* scheelite-type VYO₄ (#88), Tm_Y center, at the allowed chemical potentials that minimize its formation energy: r²SCAN with HSE06 band edges E_f(q = 0, E_F = E_VBM) 0.25 eV
* Mo₄Y₂O₁₅ (#14), Nb_Mo center, 4e position (0.12, 0.1, 0.16), grown under conditions most conducive to this defect: r²SCAN with HSE06 band edges E_f(q = +2, E_F = E_VBM) 0.12 eV, E_f(q = 0, E_F = E_VBM) 2.49 eV, E_f(q = -1, E_F = E_VBM) 4.02 eV
* BaIn2O4 (P21/c), Cl on O's site, site 4e at 0.09 0.69 0.45, in the growth that favours it most: r²SCAN with HSE06 band edges (remark: further charges may be stable) E_f(q = +1, E_F = E_VBM) -0.68 eV
* C6H5Cu2N5 (P21/c), S on N's site, site 4e at 0.29 0.06 0.78, in equilibrium with the phases into which the crystal would decompose: r²SCAN+rVV10 with HSE06 band edges (remark: further charges may be stable) E_f(q = +1, E_F = E_VBM) 0.85 eV
* CaAs₂O₆ (#162), W_As center, at the allowed chemical potentials that minimize its formation energy: r²SCAN with HSE06 band edges (remark: further charges may be stable) E_f(q = +1, E_F = E_VBM) -1.89 eV, E_f(q = 0, E_F = E_VBM) 1.89 eV
* double perovskite PtZnLa₂O₆, Al_Zn center, at the allowed chemical potentials that minimize its formation energy: r²SCAN with HSE06 band edges E_f(q = +1, E_F = E_VBM) -0.70 eV
* anatase (TiO₂), Niᵢ center, at the allowed chemical potentials that minimize its formation energy: r²SCAN with HSE06 band edges E_f(q = +4, E_F = E_VBM) -7.60 eV, E_f(q = +3, E_F = E_VBM) -6.59 eV, E_f(q = +2, E_F = E_VBM) -4.78 eV
* tetragonal InAgSe₂, Mn_In center, at the allowed chemical potentials that minimize its formation energy: r²SCAN+rVV10 with HSE06 band edges (remark: further charges may be stable) E_f(q = -1, E_F = E_VBM) 1.03 eV